First-principles data

crystal  space group  case  theory  remark  result
HgI3  C2  -  DFT-HSE06  doubtful: it relaxed to a cell whose proportions differ from the given one's by over 8%  computed band gap 2.7 eV
CuNi2Fe  P4/mmm  on the lattice of FePd2Cu  DFT-HSE06  -  computed band gap 0.0 eV
ZrRu2Ge  Fm-3m  -  PET-OMAD-S (machine-learned potential)  -  volume 15 Å³ per atom
Hf2ZrGeO8  I-4  -  DFT-HSE06  -  computed smallest direct gap 6.305 eV